Simulation summary

According to transition-state theory on RPBE with r2SCAN+rVV10's prefactor, a single Mo adatom on Mo(110) with Sn in a quarter of its top layer (remark: not checked against measurements; the added element's arrangement is assumed) has a rate constant k$_{hop}$(25 °C) per path, easiest direction of 1.3e-13 s⁻¹, a rate constant k$_{hop}$(100 °C) per path, easiest direction of 1.7e-08 s⁻¹, a rate constant k$_{hop}$(250 °C) per path, easiest direction of 0.012 s⁻¹ and a rate constant k$_{hop}$(400 °C) per path, easiest direction of 20 s⁻¹.